Simulation summary

formula  symmetry  system  theory  calculated Eg [eV]  experiment
ordered Sn0.75Ge0.25O2  Immm  -1.6% equibiaxial strain in (001)  hybrid DFT (HSE06)  3.36  -
PbMgSSe  P-6m2  +0.8% equibiaxial strain in (0001)  DFT (LDA)  0.62  -
SrMg2Hg2  I4/mmm  +0.8% biaxial strain in the (100) plane  DFT (PBEsol)  0.00  -
FeCsF6  R-3m  -  PBE0  4.60  -
PdCo3Te8  C2/m  +0.8% axial strain in the [010] direction  DFT (PBEsol)  0.00  -
Cu6LaAs2  P4/mmm  -  hybrid DFT (HSE06)  0.00  -
CO2 (carbon dioxide)  P42/mnm  at p = 4 GPa  HISS  9.56  -
Ta3Ru2CN4  P3m1  -  BEEF-vdW  0.00  -
fluorite-type purple plague  -  -1% equibiaxial strain in (111)  HSEsol  0.00  unstrained AuAl2 (Fm-3m): band gap 0 eV (a metal, no gap)
MnHf4  I4/m  -  WC  0.00  -
GaBN2  P-6m2  at p = 3 GPa  TASK  1.96  -
BiMn2Na3O6  C2/m  at p = 5 GPa  DFT (r2SCAN)  1.25  -